compound & system & functional & remark & isotropic ¹⁷⁷Hf hyperfine coupling a [MHz] & axial ¹⁷⁷Hf hyperfine coupling b (A∥ = a + 2b) [MHz] \\
\hline
baddeleyite-type hafnium oxide & F incorporated on the O sublattice (FO), charge 0, spin 1/2, on the O site with 3 Hf at a mean 2.08 Å, about C1 symmetry, nucleus: Hf with 7 O at 2.07 to 2.25 Å, 3.2 Å from the atom with the most spin & PBEsol on HSE06 geometries & hardly checked against measurements for such a metal; the orbital term is left out, and may be large; the isotropic part lacks core polarization & -10.2 & 5.23 \\